DFT results

CdZnTe$_{2}$ (P1, triclinic), neutral zinc monovacancy ($\mathrm{V_{Zn}}$) (site 2 of 4), 32-atom simulation cell; r2SCAN; computed maximum gap around the Fermi energy 1.419 eV; computed HOMO-LUMO gap 0.000 eV
TiRu$_{4}$Ge$_{3}$ (Pmmm, orthorhombic); r2SCAN; near-Fermi-level density of states (DOS, window half-width ≈ 0.4 eV) 0.196 states/eV per atom; polycrystalline shear modulus in the Voigt-Reuss-Hill approximation 88.66 GPa; aggregate Young's modulus Y (VRH) 236.6 GPa; polycrystalline Poisson's ratio ν (Hill average) 0.334; polycrystalline longitudinal elastic wave velocity v$_{l}$ 5.942 km/s; transverse sound velocity v$_{t}$ of the polycrystalline aggregate 2.964 km/s
Mg6Si2SO (C2/m); vdW-DF2 (remark: doubtful: it relaxed to a cell whose proportions differ from the given one's by over 8%); cell volume per atom 19.5 Å^3/atom
ordered Rb0.5K1.5AgSb (No. 6), neutral K-site vacancy (site 3 of 3), 32-site supercell; HLE17; maximum local spin moment 0.180 μB
Y5Ag2In (I4/mcm), Mg substituting for In, 1 in 4; HSE06; near-Fermi-level density of states (DOS, window half-width ≈ 0.4 eV) 0.928 states/eV per atom
TiAg$_{4}$(100) (I4/m, tetragonal), film 9.6 angstroms in thickness; HSE06; computed band-gap energy 0.00 eV
MoRu$_{4}$Al$_{3}$ (P4/mmm, tetragonal), neutral molybdenum monovacancy ($\mathrm{V_{Mo}}$), 32-atom simulation cell; PBEsol+DMFT; largest screened d-shell local moment in the paramagnetic phase 0.127 μB; largest instantaneous d-shell moment m$_{inst}$ 1.706 μB
Sr$_{3}$Pd$_{7}$Ag$_{2}$ (C2/m, monoclinic), gold replacing silver ($\mathrm{Au_{Ag}}$), substituted fraction x = 1/6; r2SCAN+rVV10; near-Fermi-level density of states (DOS, window half-width ≈ 0.4 eV) 0.385 states/eV per atom